Computed values

α-cristobalite SiO2(101) with 4.9 single silanols per nm², band of the Si-O stretch of O bonded to Hf and Si (mixed with the Hf-O stretch of O bonded to Hf and Si; one mode per cell) at the reacting site after the step O-HfCl3* + H2 → O-HfHCl2* + HCl (earlier: HfCl4 binds at O-H and loses Cl as HCl), 1.6 nm² cell / r²SCAN+rVV10 (remark: not checked against measurements; the product may have lower forms) / integrated IR absorption intensity per cell, polarised along the surface normal: 280 km/mol